Simulation summary

Within HSE06 (partly with r2SCAN force constants) + T-matrix and Boltzmann transport, the Mg(Si) defect in 4H-SiC (4H polytype, quasi-cubic (k) Si site, charge -2, no free-carrier scattering, 1e20 defects/cm³, averaged over directions) (remark: the same calculation in r2SCAN missed its lab check on dopants that give free carriers; the defect's scattering is probably a little low) is found to have a lattice thermal conductivity at room temperature with a boundary scattering length of 20 nm of 27.6 W/mK, a lattice thermal conductivity at room temperature with a boundary scattering length of 100 nm of 66.6 W/mK and a lattice thermal conductivity at room temperature with a boundary scattering length of 1000 nm of 152 W/mK.

The Mn(Al) defect in AlN (charge -1, 5 unpaired electrons, no free-carrier scattering, averaged over directions) was studied in r2SCAN + T-matrix and Boltzmann transport (remark: this method missed its lab check on dopants that give free carriers; the defect's scattering is probably a little low; leaves out scattering by the defect's spin or reorientation), where its lattice thermal conductivity at room temperature for a defect concentration of 1 × 10¹⁷ cm⁻³ equals 344 W/mK, its lattice thermal conductivity κL (300 K, 1e18 defects/cm³) equals 337 W/mK, its lattice thermal conductivity at room temperature for a defect concentration of 1 × 10¹⁹ cm⁻³ equals 291 W/mK, its phononic thermal conductivity at room temperature with 1 × 10²⁰ defects per cubic centimeter equals 171 W/mK and its phonon thermal conductivity at room temperature and a defect density of 1 × 10²¹ cm⁻³ equals 66.8 W/mK.